gas-phase dissociative ionization e⁻ + Ti(allyl)Cl3 → Ti(allyl)Cl2⁺ + Cl + 2 e⁻
functional: r2SCAN-D4//ωB97X-D3(BJ)
remark: not checked against measurements
0 K thermochemical limit for the reaction: 11.17 eV

dissociative electron attachment to gas-phase IrH2F yielding IrH2⁻ + F
functional: PBE0-D3(BJ)//ωB97X-D3(BJ)
remark: not checked against measurements; a ground state's spin is unsure
0 K thermochemical limit for the reaction: 3.12 eV